DFT results

| Crystal | Symmetry | Theory | Result |
|---|---|---|---|
| Y2CuAu3 | P4mm, tetragonal | r2SCAN meta-GGA | CIELAB lightness L* 77; CIELAB a* 3; CIELAB b* (+ yellow, − blue) 6; chroma in the CIE L*a*b* colour space 7 |
| Rb2BaP2O7 | R32, rhombohedral | r2SCAN meta-GGA | energy spacing of the two uppermost valence bands 0.04 eV |
| ScPd5Al2 | I4/mmm | r2SCAN meta-GGA | ⟨q_Bader⟩(Sc) 1.67 e; ⟨q_Bader⟩(Pd) -1.11 e; ⟨q_Bader⟩(Al) 1.95 e |
| Ca2LaBiO6 | R-3, rhombohedral | r2SCAN shifted to the HSE06 gap | long-wavelength index of refraction 1.97; high-frequency dielectric constant 3.89; refractive index at 589 nm 2.03; long-wavelength birefringence 0.014; Δn at 589 nm 0.012; Abbe no. 23 |
| Hg2SnBr6 | P-1 | r2SCAN+rVV10 | ΔE_hull 41 meV atom⁻¹; cohesive energy Ec 2.14 eV/atom; volumetric mass density 5.70 g/cc; DFT+SOC formation energy -0.589 eV/atom |
| Cs3B6H12Se4Br | P63mc | r2SCAN meta-GGA | bulk/shear modulus ratio 1.57; longitudinal sound velocity 2.66 km/s; transverse wave speed cT 1.56 km/s; average speed of sound 1.73 km/s; Debye temperature 201 K; minimum lattice thermal conductivity 0.49 W/m-K |
| Ru(HF2)F3 | C2/c, monoclinic | r2SCAN+rVV10 | maximum spin moment within an atomic sphere 1.08 μ_B; E(best non-AM order) − E(best AM order) -0.4 meV per magnetic atom |
| Zr4Co7Ge6 | Im-3m, cubic | r2SCAN meta-GGA | CIELAB lightness L* 78; CIELAB a* -1; CIELAB b* (+ yellow, − blue) 3; chroma in the CIE L*a*b* colour space 3 |